Within optB88-vdW, As at the Se position in Sb₂S₂Se (R3m, No. 160) (substituted fraction x = 1/7) (remark: doubtful: it includes the strain energy of another functional's geometry) is found to have a ΔE_sub of 1.2 eV.

Within PBEsol+D3(BJ), Bi substituting for Te (next to 3 Cd and 1 Hg) in Cd5HgSe4Te2 (Cm) (1 in 6) (remark: doubtful: it includes the strain energy of another functional's geometry) is found to have a ΔE_sub of 1.6 eV.

Bi at the Sn position (site 1 of 2) in YRu₄Sn₆ (I4̄2m, No. 121) (substituted fraction x = 1/18) was studied in DFT (r2SCAN), where its ΔE_sub equals 0.3 eV.

Within PET-OMat-S (machine-learned potential), Nb at the Ta position (site 2 of 4) in Ta₄WC₂N₃ (P3m1, No. 156) (substituted fraction x = 1/16) is found to have a ΔE_sub of 0.1 eV.

Within MS1, P at the Se position in stannite Cu₂CdGeSe₄ (substituted fraction x = 1/16) (remark: doubtful: it includes the strain energy of another functional's geometry) is found to have a ΔE_sub of 0.9 eV.

Within DFT-PBEsol, Cu at the Zn position in ZnTa₂N₄ (I4₁/amd, No. 141) (substituted fraction x = 1/4) is found to have a ΔE_sub of 2.1 eV.

As at the Se position (site 2 of 2) in W₂SSe₂Te (P3m1, No. 156) (substituted fraction x = 1/8) was studied in rev-vdW-DF2, where its ΔE_sub equals 1.2 eV.

Ge at the Al position (14-fold site) in Fe₄Al₃Si (P4/mmm, No. 123) (substituted fraction x = 1/12) was studied in optB86b-vdW (remark: doubtful: it includes the strain energy of another functional's geometry), where its ΔE_sub equals 0.4 eV.

Cr at the Al position in chalcopyrite CuAlTe₂ (substituted fraction x = 1/8) was studied in MACE-MPA-0+D3(BJ) (machine-learned potential), where its ΔE_sub equals 1.4 eV.

Within DFT-PBEsol, Sr at the Ba position (next to 4 Ag and 3 Cu) in Ba₂AgCu (Pmc2₁, No. 26) (substituted fraction x = 1/16) is found to have a ΔE_sub of -0.1 eV.

Zn at the Mo position in powellite (CaMoO₄) (substituted fraction x = 1/4) was studied in DFT (r2SCAN), where its ΔE_sub equals 10.5 eV.

Within DFT (LDA), Ga substituting for Sn in L12 Pd3Sn (Pm-3m) (1 in 8) (remark: doubtful: it includes the strain energy of another functional's geometry) is found to have a ΔE_sub of 0.3 eV.

Within DFT-PBEsol, Li substituting for Si in ZrNi2Si2 (I4/mmm) (1 in 10) is found to have a ΔE_sub of 2.6 eV.

S at the As position in ordered In₀.₇₅Al₀.₂₅As (I4̄2m, No. 121) (substituted fraction x = 1/16) was studied in N12 (remark: doubtful: it includes the strain energy of another functional's geometry), where its ΔE_sub equals 0.1 eV.

Within PET-MAD-S 1.6 (machine-learned potential), Sn at the Bi position in SrCuBi (P6̄m2, No. 187) (substituted fraction x = 1/8) is found to have a ΔE_sub of 0.5 eV.

Within AM05, Cu substituting for Ge in Cd2GeAs4 (Pnma) (1 in 4) (remark: doubtful: it includes the strain energy of another functional's geometry) is found to have a ΔE_sub of 1.5 eV.

Cl at the Se position in BaAg₂SiSe₂Te₂ (C2, No. 5) (substituted fraction x = 1/8) was studied in r2SCAN+SOC (remark: doubtful: it includes the strain energy of another functional's geometry), where its ΔE_sub equals 0.6 eV.

Mn at the Ge position in cubic In₂Ge₂O₇ (substituted fraction x = 1/8) was studied in BEEF-vdW (remark: doubtful: it includes the strain energy of another functional's geometry), where its ΔE_sub equals -0.3 eV.

Ti at the Ta position in TaCoSi (Pnma, No. 62) (substituted fraction x = 1/8) was studied in PET-OMat-S (machine-learned potential), where its ΔE_sub equals -0.4 eV.

Bi substituting for Te in BeTe (R-3m) (1 in 26) was studied in r2SCAN+D3(BJ), where its ΔE_sub equals 2.2 eV.

Ga at the Sn position in Tl₂Sn₂S₃ (C2/c, No. 15) (substituted fraction x = 1/8) was studied in DFT (r2SCAN), where its ΔE_sub equals 0.9 eV.

Within PET-OMAD-S (machine-learned potential), Nb at the Sc position (11-fold site) in Sc₅Ga₂Si (Fmmm, No. 69) (substituted fraction x = 1/20) is found to have a ΔE_sub of 0.7 eV.

Within BEEF-vdW, Te at the I position in BeZnI₄ (C2, No. 5) (substituted fraction x = 1/24) (remark: doubtful: it includes the strain energy of another functional's geometry) is found to have a ΔE_sub of 1.7 eV.

Au at the Pd position in PdAl (P2₁3, No. 198) (substituted fraction x = 1/16) was studied in DFT (r2SCAN) (remark: doubtful), where its ΔE_sub equals 0.7 eV.

Zn at the Si position (3-fold site) in Yb₃Si₅ (P31m, No. 157) (substituted fraction x = 1/15) was studied in r2SCAN+SOC (remark: doubtful: it includes the strain energy of another functional's geometry), where its ΔE_sub equals 0.7 eV.

In at the Si position in BaSiSe₃ (C2/m, No. 12) (substituted fraction x = 1/8) was studied in vdW-DF-cx (remark: doubtful: it includes the strain energy of another functional's geometry), where its ΔE_sub equals 1.3 eV.

C substituting for N (next to 4 In) in In2AlNP2 (P1) (1 in 4) was studied in DFT (r2SCAN), where its ΔE_sub equals 2.2 eV.

Within DFT-PBEsol, Na substituting for Ca (4-fold site) in Ca3SnF2 (Cmcm) (1 in 12) is found to have a ΔE_sub of 1.4 eV.

Within DFT (r2SCAN), Ag at the Ni position in RhNi₂Al₃ (P4/mmm, No. 123) (substituted fraction x = 1/8) is found to have a ΔE_sub of 1.7 eV.

Within r2SCAN+SOC, Ga at the In position in Sc₁₀In₃Te₃ (P6̄2m, No. 189) (substituted fraction x = 1/6) (remark: doubtful: it includes the strain energy of another functional's geometry) is found to have a ΔE_sub of -0.4 eV.

Sc at the vanadium position in trirutile Ta₂VO₆ (substituted fraction x = 1/4) was studied in r2SCAN+D3(BJ)-ATM (remark: not the ground state; doubtful: it includes the strain energy of another functional's geometry), where its ΔE_sub equals -2.5 eV.

Within DFT (r2SCAN), Sn substituting for Bi (site 2 of 2) in BaBiO3 (R3) (1 in 8) is found to have a ΔE_sub of -2.1 eV.